Computed values

compound & space group & functional & computed E_g [eV] \\
\hline
monoclinic TlAgCdSe2 & P21/c & hybrid DFT (HSE06) & 1.07 \\
orthorhombic CsLiMgSn & Pmn21 & hybrid DFT (HSE06) & 0.49 \\
BiIrS & P213 & hybrid DFT (HSE06) & 1.43 \\
cubic CsAlO2 & Fd-3m & hybrid DFT (HSE06) & 6.22 \\